With DFT-PBEsol, we obtain for ordered SrSe0.75Te0.25 (I4/mmm) a mh* (harmonic average over directions) of 0.384 m₀, a Hill shear modulus of 26.82 GPa, an aggregate Young's modulus Y (VRH) of 66.53 GPa, a C11 of 100.4 GPa, a C12 of 13.30 GPa and a C13 of 13.70 GPa.
With DFT-PBEsol, we obtain for a neutral Ti vacancy in MgTiPd (P4/nmm) (54-atom cell) an electronic density of states near the Fermi level (within about 0.4 eV) of 0.657 states/eV per atom.
With DFT-r2SCAN, we obtain for an Ir_Pt center in SnPtLaLi (F-43m) (1 in 8) an energy of substitution of 1.26 eV.
With DFT-r2SCAN, we obtain for TaTi3 (Imm2) a formation enthalpy of 0.07 eV per atom.
Calculations on a neutral H interstitial in YNi12 (I4/mmm) (26-atom cell) with DFT-HSE06 yield a total magnetic moment per cell of 16.91 Bohr magnetons and a largest atomic spin magnetic moment of 0.969 Bohr magnetons.
Calculations on a (10-10)-cut slab of Ga2Cu3Pd4 (about 7 Å thick (on the ordered crystal's own axes), with Mn for the outermost Cu) with DFT-PBEsol yield a net spin moment of 0.51 μ_B/atom.
Calculations on a Ru_Ti center in beta-aluminum titanate (16.7% Ru) with DFT-HSE06 yield a computed width of the largest electronic gap close to EF of 2.252 eV, a computed gap between the highest occupied and lowest unoccupied levels of 2.252 eV and a total magnetic moment per cell of 2 Bohr magnetons.
Calculations on W3Co2Al3 (P-62m) with DFT-PBEsol yield a cell volume per atom of 14.1 Å3/atom.
With rVV10, we obtain for an atomically thin sheet of Pt2VS4Te2 (C2/m) (1 layer) (remark: doubtful) an electronic density of states near the Fermi level (within about 0.2 eV) of 0.449 states/eV per atom, a spin polarization near EF of 82.47 % and a largest atomic spin magnetic moment of 1.217 Bohr magnetons.
With DFT-r2SCAN, we obtain for a (10-10) slab of Pd7Pt2 (P-62m) (13.1 Å film) a nearest-neighbor distance averaged over all atoms of 2.658 Å, an extent of the slab's atomic coordinates along the surface normal of 11.17 Å and a minimum nearest-neighbour distance of 2.620 Å.
Calculations on a (100) slab of B2NP (P-4m2) (4.3 Å film) with DFT-r2SCAN yield a computed VBM–CBM gap of 0.00 eV.
With DFT-HSE06, we obtain for a Zn_Cd center in CdGeN2 (cadmium germanium nitride) (I-42d) (1 in 10) a computed width of the largest electronic gap close to EF of 2.151 eV and a computed gap between the highest occupied and lowest unoccupied levels of 2.151 eV.